Calculated properties

| compound | symmetry | system | method | remark | result |
|---|---|---|---|---|---|
| first activated complex formed as NH3 splits the silicon–oxygen bond of Si(OSiH3)3-OH (a cluster mimicking SiO2) in aqueous solution | - | 3 further explicit waters, etchant at 1 mol/L, associative path; at this point: Si-N forms | ωB97M-V/SMD//B3LYP-D4 | - | WBI of the Si–O bond to the leaving group 0.76; central Si atomic charge (IAO) 1.90 e; IAO-derived partial atomic charge on the O being displaced -0.89 e; Wiberg bond index (WBI) for the incipient Si–N bond 0.15 |
| copper dialuminide | #140 | Mn-on-Al substitution (Mn_Al) | RPBE | - | Mn defect site moment along the supercell's total magnetic moment 3.57 Bohr magnetons |
| amorphous In-Ga-Zn oxide (In:Ga:Zn = 3:1:1) | - | Zn atom (bonded to 4 O at 1.99 to 2.08 Å), defect-free, quenched sample 4 | LAK on r2SCAN geometries | such values missed their lab check; a learned potential made the glass | zinc-67 quadrupolar coupling C_Q 11.1 MHz |
| Hf0.5Zr0.5O2/SiO2 gate stack on Si(001) | - | Si dangling bond (backed by two Si and one O) (charge 0; spin moment 1 μB; 0.6 Å into the Si from the Si/SiO2 interface at the channel's upper face; nearest its centre are Si at 0.0 Å, O at 1.7 Å and Si at 2.3 Å) in a stack | PBEsol on HSE06 geometries | atoms' shifts narrowly missed their lab check; one small model of the interface | change in initial-state Si 2p binding energy caused by the defect at one atom 0.0 Å from its centre 0.19 eV; change in initial-state O 1s binding energy caused by the defect at one atom 1.7 Å from its centre 0.02 eV; change in Si 2p binding energy on introducing the defect (initial-state model, 2-atom average at 2.3 Å from the defect centre) 0.09 eV; change in initial-state O 1s binding energy caused by the defect at one atom 3.1 Å from its centre 0.08 eV; change in initial-state Si 2p binding energy caused by the defect at one atom 3.2 Å from its centre -0.03 eV; change in initial-state O 1s binding energy caused by the defect at one atom 3.4 Å from its centre 0.04 eV |
| surface reaction C2H6* → C2H5* + H* on the Ni-terminated δ-Ni2Si(100) surface (axes b < a < c) | - | - | harmonic transition-state theory on optB88-vdW//rev-vdW-DF2 | the same calculation in rev-vdW-DF2 missed its lab check on barriers | base-10 logarithm of the forward reaction rate constant in s⁻¹ at 200 °C 4.5; base-10 logarithm of the forward reaction rate constant in s⁻¹ at 300 °C 5.9; base-10 logarithm of the forward reaction rate constant in s⁻¹ at 400 °C 6.9; lg(k_rev/s⁻¹) at 300 °C, site-normalised, unit coverages 9.2; log10 γ at 300 °C, γ = reaction probability per gas-surface collision -5.5 |
| gas-phase bond cleavage in LaOCl⁻ yielding LaO + Cl⁻ | - | - | ωB97M-V//ωB97X-D3(BJ) | not checked against measurements | 0 K dissociation energy 2.29 eV |
| H2O + I → HI + OH reaction with all species adsorbed on Ni(111) | - | - | rev-vdW-DF2 | this method missed its lab check | E_act vs. separately adsorbed reactants 1.83 eV |
| a 6-atom Mo cluster on bare CoSi2(111), ending in a Si-Co-Si trilayer | - | lowest form found, unreacted with the surface | RPBE | the same calculation in r2SCAN+rVV10 missed its lab check; a larger cell may hold a lower, longer shape; rests on an intact structure that is metastable against reacting with the surface | E_(N−1) + E1 − EN (adsorbed clusters and isolated adatom) -0.56 eV |
| nitrided SiO2/4H-SiC (polar faces) | - | C atom (bonded to 1 H at 1.10 Å and 3 Si at 1.92 to 2.15 Å; 2.2 Å from the defect's centre; 0.9 Å into the amorphous SiO2 from the interface at the Si face (0001) of 4H-SiC) at an O vacancy (charge +2; 2.0 Å into the amorphous SiO2 from the interface at the Si face (0001) of 4H-SiC) in a stack | r2SCAN ΔSCF on HSE06 geometries | atoms' shifts narrowly missed their lab check; one small model of the interface; atoms move off their sites | ΔEB(C 1s) relative to the same atom in the defect-free system 0.91 eV |
| amorphous SiO2 with 4.1 OH per nm² | - | N atom (in C8H25N4Sn; bonded to H, 2 C and Sn) of reacted Sn(NMe2)4 (turned into C8H25N4Sn (with H from the slab, on O)), coverage 0.69 per nm² | r2SCAN+rVV10 | one small patch, and a learned potential made the glass; the surface is metastable, as it has a lower form; other products may be lower | bond length d(N-H) 1.02 angstrom; shortest N–C bond 1.47 angstrom; length of the longest nitrogen–carbon bond 1.48 angstrom; bond length d(N-Sn) 2.39 angstrom; vertical distance above the highest heavy atom of the adsorbate-free surface 0.8 angstrom |
| metallic rhodium | #225 | N-O interstitial pair, supercell, N_sites = 108 | r²SCAN | not checked against measurements; only an order of magnitude, with no vibrational entropy | equilibrium log₁₀[c_pair/(c1 c2)] in dilute solution at 100 °C (c1 and c2 for unpaired atoms, all concentrations per host atom) 3.5; equilibrium log₁₀[c_pair/(c1 c2)] in dilute solution at 400 °C (c1 and c2 for unpaired atoms, all concentrations per host atom) 2.3 |
| a 5-layer stack of BN in Ab Ba Ab Ba Ab stacking | - | sites lettered from the bottom, anions in capitals | r2SCAN+rVV10 | not checked against measurements | E_CBM(M) − E_vac (top side) -1.226 eV; layer-projected weight of the conduction band minimum (CBM) on layer 1 from the bottom 6 %; layer-projected weight of the conduction band minimum (CBM) on layer 2 from the bottom 25 %; layer-projected weight of the conduction band minimum (CBM) on layer 3 from the bottom 37 %; layer-projected weight of the conduction band minimum (CBM) on layer 4 from the bottom 25 %; layer-projected weight of the conduction band minimum (CBM) on layer 5 from the bottom 6 % |
| low-density amorphous structure of InGaZnO4 at 4.75 grams per cubic centimetre | - | H atom (of a hydroxyl; nearest O at 1.002 and 1.59 Å; its O has Ga at 1.88 Å (which has 4 O), In at 2.14 Å (5 O)) at interstitial H (charge -1; as a hydroxyl; nearest metals Ga at 2.4 Å, Zn at 2.7 Å, In at 2.7 Å, In at 2.9 Å and Ga at 2.9 Å) | r²SCAN | such values missed their lab check, which had only other elements; a learned potential made the glass; it may ionize in a larger cell; metals trap two of the electrons, and in HSE06 such forms are almost never as stable as charge +1 | ²H QCC (C_Q) 0.184 MHz; EFG asymmetry parameter η 0.13 |
| OSG (SiCOH) with one methyl group per three Si atoms (modeled as Si30C10O55H30) | - | reaction Si-CH3 + NH3 → Si-NH2 + CH4 of one molecule with one Si-CH3 bond, final state of the reaction at one representative bond, initial d(Si–C) = 1.83 Å, attacked Si bound to 3 O + 1 C, leaving C to 3 H + 1 Si, initial angles to the bond at C = 110°, 111°, 111° | r2SCAN+rVV10 | the glass is a bond-switching model | d(Si–N) between the attacked atom and the N from the molecule 1.69 angstrom |
| 3C-carborundum | #216 | F-on-C substitution (F_C), defects of charge +3, ignoring scattering from mobile carriers | r2SCAN + T-matrix and Boltzmann transport | this method missed its lab check on dopants that give free carriers; the defect's scattering is probably a little low; rough, as a distortion around the defect is nearly unstable | lattice contribution to the thermal conductivity at room temperature with 1 × 10¹⁷ defects per cm³ 502 W/m·K; lattice thermal conductivity at room temperature for a defect concentration of 1 × 10¹⁸ cm⁻³ 485 W/m·K; κph (T = 300 K, n_def = 1 × 10¹⁹ cm⁻³) 405 W/m·K; κL at room temperature with 1 × 10²⁰ defects/cm³ 219 W/m·K |
| gaseous Ru(allyl)(CO) | - | name: (allyl)(carbonyl)ruthenium | ωB97M-V//ωB97X-D3(BJ) | - | Ru 4d character of the vertically ionized orbital 92 %; root-mean-square (RMS) radius of the orbital from which the electron is removed in vertical ionization 1.2 angstrom |
| loss of Br⁻ from MoOBr3 on gas-phase electron attachment to leave neutral MoOBr2 | - | - | CCSD(T)//ωB97X-D3(BJ) | not checked against measurements; some of this molecule's thresholds have a large triples correction | thermochemical threshold Eth(0 K) -0.54 eV |
| otherwise H-covered 4H-SiC(000-1) | - | reaction Cl* → Cl(g) (desorption of a radical) at a surface C atom, adjacent C-H group, surface supercell of 0.98 nm² | HSE06-D3(BJ)//r2SCAN+rVV10 | not checked against measurements | desorption energy 3.78 eV |
| elementary step H2* → 2 H* on Al3Sc(111) with mixed Al/Sc termination | - | - | harmonic transition-state theory on optB88-vdW//rev-vdW-DF2 | the same calculation in rev-vdW-DF2 missed its lab check on barriers; DFT didn't follow the whole path | base-10 logarithm of the forward reaction rate constant in s⁻¹ at 200 °C 7.8; base-10 logarithm of the forward reaction rate constant in s⁻¹ at 300 °C 8.5; base-10 logarithm of the forward reaction rate constant in s⁻¹ at 400 °C 9.1; lg(k_rev/s⁻¹) at 300 °C, site-normalised, unit coverages 3.8; log10 γ at 300 °C, γ = reaction probability per gas-surface collision -3.7 |
| fifth transition state in the aqueous cleavage of the Si-N bond of Si(NH2)2-NH in the ring Si(NH2)2NH(SiH2NH)2 (a cluster model of silicon nitride) by acid hydrolysis with H3O⁺ | - | 3 further explicit waters, etchant at 1 mol/L, associative path; at this point: H transfer | B3LYP-D4/C-PCM | - | length of the Si–N bond to the leaving group 1.985 angstrom; magnitude of the imaginary frequency ν‡ 171 1/cm |
| ScRu3C | #221 | orientation-averaged, single crystal, diffuse surface scattering (p = 0) | r2SCAN + a Boltzmann size-effect model | not checked against measurements; its bulk resistivity comes from a calculation that missed its lab check | electrical resistivity as a 5 nm thin film at 295 K 26.0 μΩ-cm; electrical resistivity as a 10 nm thin film at 295 K 19.7 μΩ-cm; electrical resistivity as a 20 nm thin film at 295 K 16.3 μΩ-cm; electrical resistivity as a 50 nm thin film at 295 K 14.2 μΩ-cm |
| an isolated pair of neutral K and Co atoms | - | lowest electronic state found, head-on collision, by centre-of-mass energy | scalar-relativistic MP2 | not checked against measurements; far from CCSD(T), as second order isn't enough | apsis of the collision at 3 eV 1.618 angstrom; apsis of the collision at 10 eV 1.327 angstrom; apsis of the collision at 30 eV 1.136 angstrom |
| amorphous Al2O3 with 7.2×10¹⁴ OH/cm² | - | reaction [C6H6N]* + MoOF4 → F* + [C6H6N]MoOF3 at a full inhibitor layer of aniline (bound by aniline + OH* → C6H6N* + H2O; 4.5 per nm²), less one molecule per cell,, 10 Pa gas pressure, 1.11 nm² cell | transition-state theory on r2SCAN+rVV10 | not checked against measurements; from a constrained structure, not a true saddle; one patch of a glass that a learned potential made; the slab has a lower form; with estimated vibrations | Arrhenius parameter Ea for the rate constant from the adsorbed state at 400 °C 1.02 eV; log10 A (s⁻¹), reaction from the adsorbed state, 400 °C 13.2; log10(k/s⁻¹) from the adsorbed state at 400 °C 5.6; log10 of the reactive sticking coefficient at 400 °C -3.9 |
| (0001)-oriented GaN with OH (θ = 0.75) and H2O (θ = 0.25) preadsorbed on separate top Ga atoms, plus HF adsorbed at an areal density of 7.6 × 10¹⁴ cm⁻² | - | in-plane supercell area: 1.05 nm2 | r2SCAN+rVV10 | a rebuilt layer, which a real surface needn't reach; from a provisional projection; the polar slab has an unscreened field; the starting surface has a lower form | ⟨ICOHP⟩ of intact Ga–N back bonds, before modification, surface Ga sites taking up 1 added F -5.61 eV; final-state average ICOHP of the unbroken back bonds to N of surface Ga atoms having 1 added F neighbors -5.63 eV |
| amorphous In-Ga-Zn oxide (In:Ga:Zn = 2:1:3) | - | Zn atom (neighbours O at 1.98, 2.01, 2.03 and 2.03 Å; nearest metal Zn at 2.90 Å; 1.84 Å from the defect) at an O vacancy (charge +2; the missing O was bonded to 1 In, 1 Ga and 2 Zn; nearest metals Zn at 1.8 Å, In at 2.1 Å, Zn at 2.5 Å, Ga at 2.7 Å and Zn at 3.1 Å) | r²SCAN | such values missed their lab check; a learned potential made the glass; includes a lasting rearrangement of the glass | zinc-67 quadrupolar coupling C_Q 17.1 MHz; EFG asymmetry parameter η 0.56 |
| amorphous Ta2O5 with 4.7×10¹⁴ OH/cm² | - | reaction [C5H7O2]* + HfCl4 → Cl* + [C5H7O2]HfCl3* at a full inhibitor layer of acetylacetone (enol) (bound by Hacac + OH* → C5H7O2* + H2O; 3.1 per nm²), 1.27 nm² periodic slab model | optB88-vdW//r2SCAN+rVV10 | not checked against measurements; from a constrained structure, not a true saddle; one patch of a glass that a learned potential made; the slab has a lower form; the top may be a constrained point on the way into the layer | ΔETS (vs. separated reactants) -0.56 eV |
| amorphous Si36O75H6 cell representing SiO2 with one OH per six silicon atoms | - | one CO molecule, single-cell bottleneck, center-to-nearest-atom distance 2.35 Å in the pristine glass, closest approach 2.55 Å between C and O, evaluated at the transition state | r2SCAN+rVV10 | the glass is a bond-switching model; one of the path's saddles is unconfirmed, so the barrier may be too low | ω_harm of the guest (highest mode, fixed host) 2170 1/cm; 2nd highest harmonic vibrational wavenumber of the guest in the rigid glass 290 1/cm; 3rd highest harmonic normal-mode frequency of the gas species with the glass network fixed 210 1/cm; harmonic wavenumber ν̃ of the 4th highest guest mode in a rigid glass matrix 140 1/cm; harmonic wavenumber ν̃ of the 5th highest guest mode in a rigid glass matrix 120 1/cm |
| aqueous cleavage of the Si-O bond of Si(CH3)(OCH3)(CH2OC(O)(C(CH3)(=CH2)))-OCH3 by acid hydrolysis with H3O⁺ | - | 3 additional explicit water molecules, 1 M etchant, associative mechanism | r2SCAN-D4/SMD//B3LYP-D4 | this method missed its lab check; probably too high, as the hydronium must stay beside the bond | ΔG‡ at 25 °C (maximum rise in G from the reactants or any prior minimum) 63.2 kJ/mol; log10 of the reaction rate per bond in 1/s from the Eyring equation at 25 °C with 1 M etchant 1.7 |
| rearranged form of fluorinated wurtzite ZnO(10-10), with F, after replacing 4.5 O per nm² by 2 F each | - | reaction O(surface) + 2 HF(g) → 2 F(surface) + H2O(g), 1.34 nm² cell | HSE06//r2SCAN+rVV10 | not checked against measurements; a rebuilt layer, which a real surface needn't reach | mean reaction energy between zero coverage and this coverage -1.12 eV; average ΔE of reaction over the coverage range from 3.0 per nm² to the present coverage -0.90 eV |
| one Ru atom on free-standing graphene with a six-atom hole (one ring) whose 6 rim atoms each carry one H | - | at the transition state for passing through | r2SCAN+rVV10 | a lower path may be missing; an electronic state is unsure | distance of the atom from the monolayer mid-plane 0.77 angstrom; Bader effective charge of Ru, positive for electron loss 0.41 e; Hirshfeld magnetic moment of Ru 1.32 Bohr magnetons; total spin magnetic moment 2 Bohr magnetons; closest Ru–H distance 1.77 angstrom; closest Ru–C distance 2.05 angstrom |
| hydroxylated m-HfO2(-111) with singly coordinated and bridging OH at 2.3 and 2.3 per nm² respectively, after HF adsorption of 3.1 per nm² | - | in-plane supercell area: 1.31 nm2 | rev-vdW-DF2//r2SCAN+rVV10 | - | modification-induced vacuum level shift, measured against the potential deep inside the slab 0.01 eV |
| reaction Ir(chd)* + O* → Ir(cyclo[CH2CHCHCHCHCH])* + OH* on Ir(211) | - | chd: 1,3-cyclohexadiene | optB88-vdW//rev-vdW-DF2 | this method puts whole depositions too far uphill | surface reaction energy ΔE, each adsorbate in its own cell -0.24 eV |